Calculated properties

LDA (VWN) run on ZrNbSi₂ (Pmmm) finished: mean density of states in a window of roughly ±0.2 eV centred on EF = 0.575 states/eV per atom
PBE run on ZrZn₃ (C2/m), fixed ZrAl₃ cell finished: mean density of states in a window of roughly ±0.2 eV centred on EF = 0.740 states/eV per atom
LDA run on fluorite-type CoSi2 (Fm-3m) finished: mean density of states in a window of roughly ±0.2 eV centred on EF = 0.331 states/eV per atom, average electron speed at the Fermi level = 7.724 10⁵ m/s
PBE run on HfZrCN (P3m1) finished: mean density of states in a window of roughly ±0.2 eV centred on EF = 0.317 states/eV per atom, average electron speed at the Fermi level = 5.080 10⁵ m/s, ħω_p (directional average) = 4.351 eV, free-carrier plasma energy in the ab plane = 3.646 eV, unscreened plasma frequency along c = 5.497 eV, direction-averaged ρλ = 14.26 10⁻¹⁶ Ω m²
rev-vdW-DF2 run on MoReS₄ (P6̄m2), fixed MoReSe₄ cell finished: mean density of states in a window of roughly ±0.2 eV centred on EF = 0.480 states/eV per atom
r2SCAN+rVV10 run on C15 ZrMo₂ finished: mean density of states in a window of roughly ±0.2 eV centred on EF = 0.512 states/eV per atom
rSCAN run on ScHf₂Nb (Pmm2), (001)-plane biaxial strain: +1.5%, cell clamped out of plane finished: mean density of states in a window of roughly ±0.2 eV centred on EF = 0.822 states/eV per atom, average electron speed at the Fermi level = 3.173 10⁵ m/s
GFN1-xTB (tight binding) run on ordered Sn₀.₁₂₅Ge₀.₇₅Si₀.₁₂₅ (R3m) finished: mean density of states in a window of roughly ±0.2 eV centred on EF = 0.046 states/eV per atom
rev-vdW-DF2 run on HfTaSe₄ (P3̄m1), shear strain of +2.4% between the [112̄0] and [0001] directions finished: mean density of states in a window of roughly ±0.2 eV centred on EF = 0.398 states/eV per atom, strain energy Es = 0.679 meV per atom, shear stress component = 0.387 GPa
PBE run on Ni₂CuSn (R3m), (0001)-plane biaxial strain: +2%, cell clamped out of plane finished: mean density of states in a window of roughly ±0.2 eV centred on EF = 0.538 states/eV per atom
PBE run on Mo₂SbS₂ (P2₁/m), uniaxially strained by -1% along [001] finished: mean density of states in a window of roughly ±0.2 eV centred on EF = 0.339 states/eV per atom, strain energy Es = 0.518 meV per atom, axial stress under uniaxial loading (tensile positive) = -0.802 GPa
PBEsol run on B2 cobalt aluminide (Pm3̄m), 3 GPa finished: mean density of states in a window of roughly ±0.2 eV centred on EF = 0.396 states/eV per atom, average electron speed at the Fermi level = 2.982 10⁵ m/s
LDA run on Ta₂NbP₃ (P3̄m1) finished: mean density of states in a window of roughly ±0.2 eV centred on EF = 0.651 states/eV per atom
BLYP run on WVO₄ (Cmmm) finished: mean density of states in a window of roughly ±0.2 eV centred on EF = 0.442 states/eV per atom, electron spin polarization in an energy window around EF = 55.93 %, largest on-site spin moment = 1.631 μB
rev-vdW-DF2 run on ordered Ru₂As₀.₅P₀.₅ (P4mm) finished: mean density of states in a window of roughly ±0.2 eV centred on EF = 1.127 states/eV per atom
PBEsol run on Zr₂CN (P4/mmm), 8 GPa finished: mean density of states in a window of roughly ±0.2 eV centred on EF = 0.245 states/eV per atom, average electron speed at the Fermi level = 8.140 10⁵ m/s
rSCAN run on Hf₂TiIrSi₄ (Pm), uniaxially strained by -1.5% along [010] finished: mean density of states in a window of roughly ±0.2 eV centred on EF = 0.393 states/eV per atom
PBEsol run on gallium(III) oxide (Ga₂O₃) (P4̄m2) finished: mean density of states in a window of roughly ±0.2 eV centred on EF = 0.148 states/eV per atom
PBE run on Ga₂SbBr (R3̄m) finished: mean density of states in a window of roughly ±0.2 eV centred on EF = 0.477 states/eV per atom, average electron speed at the Fermi level = 6.048 10⁵ m/s
LDA run on RhNi₂Al₃ (P3̄m1) finished: mean density of states in a window of roughly ±0.2 eV centred on EF = 0.528 states/eV per atom
r²SCAN run on NaCl-type indium(III) arsenide finished: mean density of states in a window of roughly ±0.2 eV centred on EF = 0.545 states/eV per atom, average electron speed at the Fermi level = 7.964 10⁵ m/s
PBE run on SrHf₇ (Pmm2) finished: mean density of states in a window of roughly ±0.2 eV centred on EF = 0.878 states/eV per atom, G_VRH = 45.72 GPa, VRH Young's modulus = 115.4 GPa
PBEsol run on LaFeZn₂ (P4/mmm) (remark: not the ground state; doubtful) finished: mean density of states in a window of roughly ±0.2 eV centred on EF = 1.180 states/eV per atom
PBEsol run on CaScGa8 (C2/m), on the lattice of BaScGa8 (remark: doubtful) finished: mean density of states in a window of roughly ±0.2 eV centred on EF = 0.439 states/eV per atom
PBE run on NbS2, sheet finished: mean density of states in a window of roughly ±0.2 eV centred on EF = 0.890 states/eV per atom
PBE run on iron (Fe) (Fm3̄m) finished: mean density of states in a window of roughly ±0.2 eV centred on EF = 1.581 states/eV per atom, average electron speed at the Fermi level = 3.673 10⁵ m/s, electron spin polarization in an energy window around EF = 14.55 %
PBEsol run on AuInO₂ (R3̄m), uniaxially strained by -2% along [112̄0] finished: mean density of states in a window of roughly ±0.2 eV centred on EF = 0.156 states/eV per atom, average electron speed at the Fermi level = 2.041 10⁵ m/s, strain energy Es = 2.469 meV per atom, axial stress under uniaxial loading (tensile positive) = -2.491 GPa
PBE run on HgGeN₂ (P3m1), fixed CdGeN₂ cell finished: mean density of states in a window of roughly ±0.2 eV centred on EF = 0.140 states/eV per atom, average electron speed at the Fermi level = 1.792 10⁵ m/s
PBE run on ZrTi3Si4 (Pmm2) finished: mean density of states in a window of roughly ±0.2 eV centred on EF = 0.490 states/eV per atom
PBE run on CaLaAg₄Ge₄ (C2/m) finished: mean density of states in a window of roughly ±0.2 eV centred on EF = 0.315 states/eV per atom
revPBE run on W₄MoCAs₄ (P3m1) finished: mean density of states in a window of roughly ±0.2 eV centred on EF = 0.474 states/eV per atom
PBEsol run on Sr₂NbTiO₆ (I4/m) finished: mean density of states in a window of roughly ±0.2 eV centred on EF = 0.209 states/eV per atom